Simulation summary

- 4H-silicon carbide [P6₃mc, no. 186], carbon-site ruthenium, polytype 4H, quasicubic carbon site, 1×10^20 charge-neutral defects per cm³, mean over all directions: r2SCAN + T-matrix and Boltzmann transport (remark: this method missed its lab check) lattice thermal conductivity at 200 K 222 W/(m K), lattice thermal conductivity at 400 K 124 W/(m K), lattice thermal conductivity at 600 K 89.1 W/(m K)
- alpha-aluminum oxide, aluminum-site erbium, charge state 0, defect concentration 1×10²⁰ cm⁻³, orientational average: r2SCAN + T-matrix and Boltzmann transport (remark: this method missed its lab check; may not be converged in the phonon mesh) lattice thermal conductivity at 200 K 39.5 W/(m K), lattice thermal conductivity at 400 K 20.1 W/(m K), lattice thermal conductivity at 600 K 14.0 W/(m K)
- indium gallium zinc oxide [R3m, no. 160], zinc-site magnesium, ordered structure, neutral defects, concentration 1 × 10²⁰ cm⁻³, directionally averaged: HSE06 (partly with r2SCAN force constants) + T-matrix and Boltzmann transport (remark: the same calculation in r2SCAN missed its lab check; the real, disordered material conducts heat much less well) lattice thermal conductivity at 200 K 41.2 W/(m K), lattice thermal conductivity at 400 K 17.0 W/(m K), lattice thermal conductivity at 600 K 10.8 W/(m K)
- cubic diamond (carbon), silicon substitutional, defect conc. 1E20/cm³, charge 0: r2SCAN + T-matrix and Boltzmann transport (remark: this method missed its lab check) lattice thermal conductivity at 200 K 2000 W/(m K), lattice thermal conductivity at 400 K 682 W/(m K), lattice thermal conductivity at 600 K 515 W/(m K)